Computed values

optB88-vdW//rev-vdW-DF2 predicts that CH₃C(CH₂)NH₂ adsorbed on the Al/Cu-terminated (101) surface of θ-CuAl₂ (remark: the same calculation in rev-vdW-DF2 missed its lab check on binding energies) has a harmonic free energy of adsorption at 10 Pa (200 °C) of 0.28 eV, a harmonic free energy of adsorption at 10 Pa (300 °C) of 0.53 eV and a harmonic free energy of adsorption at 10 Pa (400 °C) of 0.78 eV.
LAK with a full core hole on r2SCAN geometries predicts that an O atom (neighbours Zn at 1.99 Å (which has 4 O), In at 2.16 Å (5 O), In at 2.17 Å (6 O), In at 2.46 Å (3 O); 2.4 Å from the defect) at an O vacancy (charge 0; the missing O was bonded to 3 In and 1 Ga; nearest metals In at 1.4 Å, Ga at 2.1 Å, In at 2.3 Å, In at 2.6 Å and Zn at 3.3 Å) in amorphous oxide with a metal composition of In:Ga:Zn = 3:2:1 (remark: such values missed their lab check; a learned potential made the glass; it may ionize in a larger cell) has a shift of the onset of the O K-edge absorption (relative to the same atom without the defect) of -0.08 eV and a shift of the centroid of the O K-edge absorption (relative to the same atom without the defect) of -0.14 eV.
r2SCAN+rVV10 gives a loss peak (mostly the scissor of NH2 bonded to Si) in the infrared difference spectrum (after less before, reacting groups only, field normal to the surface, 20 cm-1 line width) of the step Ru(dmbd)(CO)3 → Ru(dmbd)(CO)2* + CO (dmbd = 2,3-dimethylbutadiene) on β-Si₃N₄(0001) surface terminated with 6.0 NH₂ and 6.0 NH per nm² (1.5 nm² supercell) (remark: such values missed their lab check in r2SCAN+rVV10; the product may have lower forms) a harmonic wavenumber of 1536 cm-1.
all-electron r2SCAN ΔSCF on r2SCAN+rVV10 geometries predicts that a C atom (bonded to 2 H and 2 C; C-C 1.51 to 1.52 Å) of gaseous butanol (BuOH) (molecule in vacuo) has a core-level C 1s binding-energy shift (relative to C bonded to 4 H in gaseous CH4) of -0.37 eV.
r2SCAN-D4//ωB97X-D3(BJ) predicts that the product complex of the gas-phase abstraction Ir(acac)(CO)2 + O → Ir(CH3C(O)CHC(CH2)O)(CO)2 + OH (triplet; acac: acetylacetonate) (remark: not checked against measurements) has an enthalpy at 298 K relative to the separated reactants of -182.8 kJ/mol.
HSE06 gives a Se_O center in m-ZrO₂ (O sublattice position coordinated by 3 Zr atoms, mean separation 2.09 Å, total spin magnetization 1 μB (charge state +3), 0 μB (charge state +2)) (remark: it has rearranged away from the named sites; one charge is never the lowest (negative U); such values missed their lab check) a relaxation energy (charge +3, from the geometry of charge +2) of 0.95 eV, a Huang Rhys factor (charge +3, from the geometry of charge +2) of 24, an effective phonon energy (charge +3, along the +3/+2 configuration coordinate) of 33 meV, a relaxation energy (charge +2, from the geometry of charge +3) of 1.03 eV, a Huang Rhys factor (charge +2, from the geometry of charge +3) of 27 and an effective phonon energy (charge +2, along the +3/+2 configuration coordinate) of 32 meV.
PBEsol ΔSCF on r2SCAN+rVV10 geometries predicts that a surface Cu atom (bonded to O, and to Cl of the adsorbate; 0.7 Å below the adsorbate-free surface's top heavy atom; Cu-O 1.89 Å, Cu-adsorbate Cl 2.24 Å) beside reacted SiCl4 (split into Cl3Si (on Cu and O) and Cl (on Cu)) on clean (111)-oriented Cu₂O surface (at a coverage of 0.81/nm²) (remark: its lab check passed, but had no case like this; another termination may be more stable; the surface is metastable, as it has a lower form; includes a rearrangement of the slab; its calibration, in a metal, may not carry over; other products may be lower; less sure for a transition metal in a compound) has a core-level Cu 2p3/2 binding energy (from the vacuum level of the adsorbate-free surface, calibrated to one measured line) of 937.81 eV.
HSE06 ΔSCF on r2SCAN+rVV10 geometries predicts that a surface As atom (bonded to 2 Ga and In, and to O of the adsorbate; 0.5 Å below the adsorbate-free surface's top heavy atom) beside reacted H2O2 (split into OH (on As) and OH (on Ga)) on bare In0.5Ga0.5As(110) (coverage 0.69 per nm²) (remark: its lab check passed, but had no case like this; the alloy is an ordered stand-in; other products may be lower) has a core-level As 3d5/2 binding-energy shift (relative to the substrate's own line) of 1.23 eV.
r²SCAN predicts that an O atom (bonded to 3 In and 1 Zn; 3.55 Å from the defect) at an O vacancy holding one H (charge -1; as H on metal; the missing O was bonded to 1 In and 3 Zn; nearest metals Zn at 2.2 Å, Zn at 2.2 Å, Zn at 2.2 Å, In at 2.3 Å and Zn at 2.7 Å) in non-crystalline In-Zn oxide of metal composition In:Zn = 1:1 (remark: such values missed their lab check; a learned potential made the glass; it may ionize in a larger cell; metals trap two of the electrons, and in HSE06 such forms are almost never as stable as charge +1) has a quadrupole coupling C_Q of ¹⁷O of 3.07 MHz and a field-gradient asymmetry η of 0.73.
rev-vdW-DF2//r2SCAN+rVV10 gives the reaction Sc* + N2H4(g) → Sc(N2H4)* at a top Sc atom (originally bonded to 5 F) on ScF3(100) at its fivefold site (1.62 nm² cell) (remark: not checked against measurements; includes a rearrangement of the surface) a reaction energy of the ligand's uptake of -1.87 eV.
harmonic transition-state theory on RPBE//rev-vdW-DF2 gives the Al(CH₃)₃Cl + TiCl₃ → Al(CH₃)₂Cl + Ti(CH₃)Cl₃ reaction with all species adsorbed on Al-terminated Al₃Ti(110) (remark: an adsorbate has partly split; the path's real top is probably higher; only an estimate, as no saddle converged) a log10 of the backward rate constant in s⁻¹ (300 °C, per site at unit coverages) of 10.4.
HSE06 gives a regular Si-O bond near the interface of amorphous Al2O3 on amorphous SiO2 (0.4 Å into the amorphous Al2O3 from interface 1, total charge 0, reaction: Si-O + H2O → Si-OH + H-O) (remark: one path at one site in one model; not checked against measurements) a reverse barrier of 1.91 eV.
PBEsol on r2SCAN geometries gives an extra Rh atom in borophosphosilicate glass at a 3:2:14 ratio of B to P to Si (most stable site in each amorphous cell, cell-averaged) (remark: not checked against measurements; the glass is a bond-switching model; inside a band) a transition level above valence band (+3/+2) of -0.33 eV.
ωB97M-V//ωB97X-D3(BJ) gives the product complex of the gas-phase silylation MoI4 + Si2H6 → Mo(SiH3)I3 + SiH3I (triplet) (remark: not checked against measurements) an enthalpy at 298 K relative to the separated reactants of -11.4 kJ/mol.
r2SCAN with half a core hole predicts that an O atom (neighbours Ga at 1.79 Å (which has 4 O), Ga at 1.88 Å (5 O), Ga at 2.21 Å (5 O); 3.57 Å from the defect) at an O vacancy (charge +2; the missing O was bonded to 1 In, 2 Ga and 1 Zn; nearest metals In at 2.4 Å, Ga at 2.5 Å, Zn at 2.7 Å, Ga at 2.8 Å and Zn at 3.2 Å) in amorphous oxide with a metal composition of In:Ga:Zn = 1:4:1 (remark: such values missed their lab check; a learned potential made the glass; includes a lasting rearrangement of the glass) has a shift of the onset of the O K-edge absorption (relative to the same atom without the defect) of -0.25 eV and a shift of the centroid of the O K-edge absorption (relative to the same atom without the defect) of -0.07 eV.
r2SCAN ΔSCF predicts that an O atom (bonded to 4 Hf at 2.04 to 2.56 Å; 3.2 Å from the defect's centre; 4.5 Å into the amorphous HfO2 from the electrode's outer plane) at F on O's site (1.8 Å into the amorphous HfO2 from the electrode's outer plane) in a stack of a-HfO₂ between two Ti₃AlC(001) contacts (remark: atoms' shifts narrowly missed their lab check; one small model of the interface; the stack's own moments are left out) has a core-level O 1s binding-energy shift (relative to the same atom without the defect) of 0.16 eV.
PBEsol (partly with r2SCAN force constants) + T-matrix and Boltzmann transport gives interstitial C in zinc-blende InP (F-43m) (charge +2, no free-carrier scattering) (remark: the same calculation in r2SCAN missed its lab check on dopants that give free carriers; the defect's scattering is probably a little low; from a small supercell, whose images affect the defect strongly) a lattice thermal conductivity at 300 K (1e17 defects/cm³) of 49.5 W/(m K), a lattice thermal conductivity at 300 K (1e18 defects/cm³) of 42.6 W/(m K), a lattice thermal conductivity at 300 K (1e19 defects/cm³) of 27.5 W/(m K) and a lattice thermal conductivity at 300 K (1e20 defects/cm³) of 12.3 W/(m K).
r²SCAN predicts that N on P's site next to Si on Ga's site in zinc-blende GaP (F-43m) (charge 0, C3v symmetry, local vibrational mode: the highest of 2, shared by the defect's N and Si) has a share of the mode's kinetic energy (on the defect's N) of 0.65, a share of the mode's kinetic energy (on the defect's Si) of 0.33 and an angle of the motion from a ⟨111⟩ direction (for the defect's N) of 0 degrees.
r²SCAN gives a Zn atom (bonded to 4 O; 3.45 Å from the defect) at an O vacancy (charge 0; the missing O was bonded to 1 In, 1 Ga and 2 Zn; nearest metals Ga at 1.5 Å, Zn at 1.7 Å, Zn at 2.1 Å, In at 2.4 Å and Zn at 3.4 Å) in amorphous oxide with a metal composition of In:Ga:Zn = 4:2:3 (remark: such values missed their lab check; a learned potential made the glass) a quadrupole coupling C_Q of ⁶⁷Zn of 6.8 MHz and a field-gradient asymmetry η of 0.35.
transition-state theory on r2SCAN+rVV10 with PBEsol's prefactor gives the Mn monomer at an A step (square microfacet) on Ru(0001) (remark: this method missed its lab check on barriers; the slab's magnetism may be an artefact; only a scale, as the barrier is under 3 kT) a rate per path of hopping on the terrace (250 °C) of 1.4e+11 s⁻¹ and a rate per path of hopping on the terrace (400 °C) of 2.7e+11 s⁻¹.
harmonic transition-state theory on r2SCAN+rVV10//rev-vdW-DF2 gives the reaction Si3H8* → SiH3SiHSiH3* + H* on Si-terminated Mo3Si(110) precovered with 7.4 Br per nm² (1.35 nm² cell) (remark: the same calculation in rev-vdW-DF2 missed its lab check on clean surfaces' barriers; the saddle has no imaginary mode on a rigid slab) a log10 of the reaction probability per collision from the gas (300 °C, if the layer doesn't block it) of -12.4.
PBE0-D3(BJ)/SMD//B3LYP-D4 predicts that Ge–Ge oxidation by H₂SO₅(aq) in the GeH₂(OH)-GeH₃ cluster model of Ge (3 additional explicit water molecules, 1 M preassociated etchant, stepwise oxidation) (remark: this method missed its lab check; B3LYP-D4 and ωB97M-V disagree, so the saddle may be misplaced; ωB97M-V's barriers for Ge and SiGe are far above those from measured etch rates) has a Gibbs energy barrier at 25 °C (largest rise from the reactants or any minimum reached first) of 94.2 kJ/mol and a log10 of the Eyring rate per bond in s⁻¹ (25 °C, 1 mol/L of preassociated etchant) of -3.7.
HSE06 gives the Si_C–V_C center in 4H-SiC (#186) (charge-state-specific ground-state geometry) (remark: its two charges lie on unlike sites or axes; a charge isn't stable at this strain; not checked against measurements) a transition level above the valence band top at +2% biaxial strain in the (001) plane (+1/0) of 1.118 eV.
r²SCAN gives vanadium (V, which isn't a vacancy) on La's site in hexagonal La2O3 (P-3m1) (net spin 0 μB at charge +2 and 1 μB at charge +1) (remark: such values missed their lab check) a relaxation energy (charge +2, from the geometry of charge +1) of 1.23 eV, a Huang Rhys factor (charge +2, from the geometry of charge +1) of 34, an effective phonon energy (charge +2, along the +2/+1 configuration coordinate) of 32 meV, a relaxation energy (charge +1, from the geometry of charge +2) of 1.25 eV, a Huang Rhys factor (charge +1, from the geometry of charge +2) of 35 and an effective phonon energy (charge +1, along the +2/+1 configuration coordinate) of 31 meV.
HISS gives an O vacancy with added S near the interface of amorphous SiO2 on amorphous InGaZnO4 (3.3 Å into the amorphous InGaZnO4 from interface 1) (remark: one site in one model; a metastable level in HSE06; the glass itself may hold the carrier; the same calculation in HSE06 missed its lab check) a transition level above valence band of amorphous InGaZnO4 (+2/+1) of 3.35 eV.
r2SCAN ΔSCF on r2SCAN+rVV10 geometries gives a surface O atom (bonded to 2 Zn, and to Al of the adsorbate; 0.1 Å above the adsorbate-free surface's top heavy atom) beside the adsorbed product of the step AlMe2* → AlMe* + Me* (earlier: AlMe3 monomer dissociates at its bond to Me) on bare wurtzite ZnO(10-10) (coverage 0.75 per nm²) (remark: its lab check passed, but had no case like this; the product may have lower forms) a core-level O 1s binding energy (from the vacuum level of the adsorbate-free surface, calibrated to one measured line) of 535.24 eV, a core-level O 1s binding-energy shift (relative to the substrate's own line) of -0.23 eV, an initial-state part of the O 1s shift (relative to the substrate's own line) of -0.72 eV and a final-state (screening) part of the O 1s shift (relative to the substrate's own line) of 0.49 eV.
PBE0-D3(BJ) gives the gas-phase reaction Ti(OMe)3(OtBu) → Ti(OMe)3 + OtBu (remark: not checked against measurements) a reaction entropy at 298 K and 1 bar of 192 J/(mol K).
r2SCAN on r2SCAN+rVV10 geometries gives a C atom (bonded to 2 O) of intact adsorbed CO2 on am-Al₂O₃ with a surface F concentration of 7.2 at./nm² (at a coverage of 0.90/nm²) (remark: one small patch, and a learned potential made the glass; the surface is metastable, as it has a lower form; less sure, as electrons probably drifted into a level that the hole pulls down) a Bader charge of C (with the core hole, counting its charge) of 1.16 e and an adsorbate's gain of Bader electrons with the core hole (which overstates the charge transfer) of 0.27.
r²SCAN gives cleavage along the (111) plane of HfN (#225) (complementary N- and Hf-terminated surfaces, initial interplanar distance 1.31 Å at the cleavage plane) (remark: r2SCAN probably overstates the clean faces' magnetism) a traction (at a rigid opening of 0.15 Å) of 24.5 GPa, a traction (at a rigid opening of 0.3 Å) of 40.9 GPa, a traction (at a rigid opening of 0.45 Å) of 50.7 GPa, a traction (at a rigid opening of 0.6 Å) of 55.4 GPa, a traction (at a rigid opening of 0.72 Å) of 56.5 GPa and a traction (at a rigid opening of 0.8 Å) of 56.2 GPa.
LAK gives Hf on Mo's site in a stack of monoclinic HfO2(010) between Mo(110) electrodes with 5.6 more O per nm² (in the interfacial atomic layer of the electrode at interface 1, 9 Mo and 2 O nearest neighbours, areal density 9.4×10¹³ cm⁻²) (remark: one site in one model; not checked against measurements) a formation energy at the electrode's Fermi level (against hcp Hf and bcc Mo) of -1.54 eV.
r²SCAN predicts that a Zn atom (bonded to 4 O; to 5 O without the defect; 3.13 Å from the defect) at an O vacancy (charge 0; the missing O was bonded to 4 In; nearest metals In at 1.9 Å, In at 2.3 Å, In at 2.5 Å, In at 2.7 Å and Zn at 3.1 Å) in non-crystalline In-Zn oxide of metal composition In:Zn = 5:1 (remark: such values missed their lab check; a learned potential made the glass; it may ionize in a larger cell) has a quadrupole coupling C_Q of ⁶⁷Zn of 45.2 MHz and a field-gradient asymmetry η of 0.48.
LAK with a full core hole on r2SCAN geometries gives an O atom (neighbours In at 2.04 Å (which has 5 O), In at 2.10 Å (6 O), In at 2.20 Å (5 O), Zn at 2.40 Å (5 O)) in amorphous In-Zn oxide (In:Zn = 1:2) (defect-free, quenched sample 4, 1 eV broadening, energy scale calibrated to ZnO's measured peak) (remark: such values missed their lab check; a learned potential made the glass) a peak energy of the O K-edge absorption (5th of 5 peaks) of 545.1 eV.